| Compound | Symmetry | Method | Result |
|---|---|---|---|
| PdZr | Cmcm | DFT-r2SCAN | mean Bader charge on zirconium atoms 1.62 e; mean Bader charge on palladium atoms -1.62 e |
| TaW$_{3}$ | R$\bar{3}$m | DFT-r2SCAN | mean Bader charge on tantalum atoms 0.68 e; mean Bader charge on tungsten atoms -0.23 e |
| BaAgVS4 | P21/m | r2SCAN+rVV10 | mean Bader charge on silver atoms 0.47 e; mean Bader charge on barium atoms 1.53 e; mean Bader charge on vanadium atoms 1.58 e; mean Bader charge on sulfur atoms -0.90 e |
| InIrPdZr | F$\bar{4}$3m | DFT-r2SCAN | mean Bader charge on zirconium atoms 1.76 e; mean Bader charge on iridium atoms -1.55 e; mean Bader charge on palladium atoms -0.75 e; mean Bader charge on indium atoms 0.54 e |